reaction Ru(tmm)(CO)3* → Ru(CO)3* + tmm* on Ru(0001) precovered with 7.5 H per nm², 1.59 nm² cell, tmm: trimethylenemethane by rev-vdW-DF2 (remark: DFT didn't follow the whole path) → breaking Ru-C bond distance at the TS 2.18 angstrom, TS imaginary mode frequency with a frozen slab (absolute value) 126 cm-1, Bader charge on the adsorbate in the transition state (net) -1.00 e, ΔE_ZPE‡ for the forward reaction -0.04 eV
the gas-phase ion-pair formation e⁻ + BMe2 → BMe⁺ + CH3⁻ + e⁻ by r2SCAN-D4//ωB97X-D3(BJ) (remark: not checked against measurements) → Eth (thermochemical, 0 K) 11.91 eV
non-crystalline Al2O3 with 7.2 surface OH groups per square nanometer, reaction O-H* + MoOF4 → O-MoOF3* + HF at a full inhibitor layer of acetic acid (bound by AcOH + OH* → C2H3O2* + H2O; 5.4 per nm²), less one molecule per cell,, in-plane cell area 1.11 nm² by r2SCAN+rVV10 (remark: not checked against measurements; one patch of a glass that a learned potential made; the reference layer relaxed to a lower form; the slab has a lower form) → apparent barrier (transition state vs. separated reactants) 0.48 eV, activation energy Ea referenced to the adsorbed state 1.51 eV, ΔETS = ETS(with inhibitor) − ETS(without inhibitor), best site on each surface 1.81 eV, E(adsorbed products) − E(separated reactants) -0.01 eV, overall reaction energy, separated reactants to separated products -0.14 eV
amorphous Si3N4 with 4.3 NH2 and 4.3 NH per nm², reaction APTES → C9H22NO3Si* + H* (by N-H scission, opening one of the surface's Si-N bonds; APTES = (3-aminopropyl)triethoxysilane), 1.16 nm² cell by ωB97M-V//r2SCAN+rVV10 (remark: r2SCAN+rVV10 missed its lab check on barriers; crowded by its periodic images; its edge-sharing tetrahedra may be unusually reactive; one patch of a glass that a learned potential made; the slab has a lower form) → activation energy Ea referenced to the adsorbed state 1.53 eV, apparent barrier (transition state vs. separated reactants) 0.11 eV